Simulation summary

Ag3Al [Imm2]
functional: r²SCAN
enthalpy of formation: -0.04 eV per atom

AlIrTi4 [C2/m]
functional: r²SCAN
enthalpy of formation: -0.52 eV per atom

Ca4Sb3 [I-43d]
functional: r²SCAN+rVV10
enthalpy of formation: -1.18 eV per atom

Al2Ga9In3 [Immm]
functional: r²SCAN
enthalpy of formation: 0.08 eV per atom

Y3Fe6Al2 [Im-3m]
functional: r²SCAN
enthalpy of formation: -0.10 eV per atom

Nb5Sc [Cmmm]
functional: r²SCAN
enthalpy of formation: 0.11 eV per atom

GaIn2Pd4Ca [R-3m]
functional: r²SCAN
enthalpy of formation: -0.64 eV per atom

NbSc3 [Pmm2]
functional: r²SCAN
enthalpy of formation: 0.12 eV per atom

Al3MnNb2 [P6_3/mmc]
functional: r²SCAN
enthalpy of formation: -0.40 eV per atom

SnGa2Cl8 [C2/m]
functional: r²SCAN+rVV10
enthalpy of formation: -1.33 eV per atom

RuMoY [Imma]
functional: r²SCAN
enthalpy of formation: -0.15 eV per atom

Co3(PO4)2·H2O [P21/c]
functional: r²SCAN+U
enthalpy of formation: -1.86 eV per atom

Mg6In5 [Cmmm]
functional: r²SCAN
enthalpy of formation: -0.08 eV per atom

Ni2Sr2Ge2N [C2/m]
functional: r²SCAN
enthalpy of formation: -0.57 eV per atom

HfV2Ni4As4 [Pm]
functional: r²SCAN
enthalpy of formation: -0.58 eV per atom

KGeF3 [P2_1/m]
functional: r²SCAN+rVV10
enthalpy of formation: -2.66 eV per atom

In4PtIrSc2 [Amm2]
functional: r²SCAN
enthalpy of formation: -0.67 eV per atom

NbScH4 [P4/mmm]
functional: r²SCAN
enthalpy of formation: -0.51 eV per atom

Sc2ErNa3Se6 [C2/m]
functional: r²SCAN
enthalpy of formation: -1.89 eV per atom

IrNi2W [Pmmn]
functional: r²SCAN
enthalpy of formation: -0.15 eV per atom

NaPbLaBr6 [P-31c]
functional: r²SCAN+rVV10
enthalpy of formation: -1.71 eV per atom

Nb5Ti5Sb6 [Amm2]
functional: r²SCAN
enthalpy of formation: -0.38 eV per atom

CeTlNaCl6 [P-31c]
functional: r²SCAN+rVV10
enthalpy of formation: -2.02 eV per atom

VLi2O2F [C2/m]
functional: r²SCAN+U
enthalpy of formation: -2.71 eV per atom